Calculations on Mo5Ta4Ti [P4/mmm, #123] with OFR2 yield a density of states within about 0.4 eV of the Fermi level of 0.973 states/eV per atom.
Calculations on CCr3Ge [Cmcm, #63] with GAM yield a density of states within about 0.4 eV of the Fermi level of 0.988 states/eV per atom, a spin polarisation near the Fermi level of 32.66 % and a largest spin moment on one atom of 1.358 μB.
Calculations on CoGa2 [Cmcm, #63] with vdW-DF yield a density of states within about 0.4 eV of the Fermi level of 0.426 states/eV per atom.
With DFT (r2SCAN), we obtain for the Mg_Ca defect (site 3 of 3) in Ca3Cu4Sr [P3m1, #156] (site fraction 1/12) a density of states within about 0.4 eV of the Fermi level of 0.573 states/eV per atom.
With r2SCAN+SOC, we obtain for the Ge_Au defect in Au4Ti [C2/m, #12] (site fraction 1/24) a density of states within about 0.4 eV of the Fermi level of 0.594 states/eV per atom.
With OFR2, we obtain for the neutral Ca_i defect in BaCaN4 [C2, #5] (simulation box of 24 atoms) a density of states within about 0.4 eV of the Fermi level of 0.528 states/eV per atom.
With DFT (LDA), we obtain for Fe2Co3Pd2 [C2/m] a density of states within about 0.4 eV of the Fermi level of 1.141 states/eV per atom, a spin polarisation near the Fermi level of -49.01 % and a largest spin moment on one atom of 2.632 μB.
With DFT (PBEsol), we obtain for a neutral Cu vacancy in YPt2Cu [P4/mmm] (32-atom cell) a density of states within about 0.4 eV of the Fermi level of 0.194 states/eV per atom.
Calculations on PSb3Zr5 [P63/mcm, #193] with DFT (LDA) yield a density of states within about 0.4 eV of the Fermi level of 0.577 states/eV per atom.
With optB88-vdW, we obtain for the Zr_Hf defect in CHfN2Ti2 [P-3m1, #164] (x_Zr = 25%) a density of states within about 0.4 eV of the Fermi level of 0.342 states/eV per atom.
Calculations on YNi3AlB [P6/mmm] with HSE03 yield a density of states within about 0.4 eV of the Fermi level of 0.472 states/eV per atom.
With r2SCAN+SOC, we obtain for the Mg_W defect in beta-P2W (site fraction 1/12) a density of states within about 0.4 eV of the Fermi level of 0.210 states/eV per atom.
Calculations on Ti5Co4Pd [P4/mmm] with BEEF-vdW yield a density of states within about 0.4 eV of the Fermi level of 1.090 states/eV per atom, a spin polarisation near the Fermi level of 22.38 % and a largest spin moment on one atom of 0.867 μB.
Calculations on the neutral O_i defect in GaNiSn [F-43m, #216] (simulation box of 24 atoms) with HISS yield a density of states within about 0.4 eV of the Fermi level of 0.306 states/eV per atom.
Calculations on the Na_Hf defect in AlB2-type B2Hf (site fraction 1/8) with DFT (r2SCAN) yield a density of states within about 0.4 eV of the Fermi level of 0.128 states/eV per atom.
With DFT (PBEsol), we obtain for the neutral V_Ti defect (next to 8 Mo and 6 Ti) in MoTi [Pmmn, #59] (simulation box of 32 atoms) a density of states within about 0.4 eV of the Fermi level of 1.120 states/eV per atom.